ZrIrAs in #215 / PET-OMat-S (machine-learned potential) / cell volume per atom 20.4 Å3/atom
α-quartz GeO2 in #152, ε_[1-100] = +0.75%, uniaxial / rigid-ion Morse (force field) / energy relative to the unstrained structure 0.127 meV per atom / uniaxial stress (+ tensile, − compressive) 0.281 GPa
Nb2Ru5Ir in Pmmm / PET-OMat-S (machine-learned potential) / cell volume per atom 14.9 Å3/atom
Sc2S2Te in I4/mmm / SevenNet-l3i5 (machine-learned potential) (remark: without LO-TO splitting) / highest-frequency Γ mode without LO–TO splitting 344 1/cm
La2MnIr3P4 in #115 / PBEsol+DMFT / highest long-lived on-site d-electron moment in the paramagnetic (PM) phase 1.204 μB / maximum equal-time d-shell moment 2.266 μB / quasiparticle mass renormalization 1.535
Cs2ReF6 in P-3m1 / AM05 / magnetization M 0.33 μ_B/atom
ZrVSi in #189, in the unit cell of ZrTiSi / DFT-r2SCAN / magnetization M 0.59 μ_B/atom
ScI3 in #176, relaxed from P63 / r²SCAN+D3(BJ)+SOC / calculated min. direct gap 1.799 eV
Zn2HgS2Te in #119, at 6 gigapascals / optB86b-vdW / calculated energy gap 0.53 eV
Fe2MnPd in Fm-3m, at 15 GPa / PBEsol+SOC / magnetization M 1.81 μ_B/atom
InGa5N3As3 in #25 / DFT-PBEsol / aggregate shear-wave velocity V_S 3.018 km/s / Debye temperature Θ_D from the average sound velocity 388.2 K
Cu2ZnSiS4 in #31, ε_[010] = +4.5%, uniaxial / DFT-r2SCAN / calculated energy gap 1.83 eV [experimental value: unstrained Cu2ZnSiS4 (orthorhombic, wurtzite-derived, Pmn21): band gap = 2.94 eV]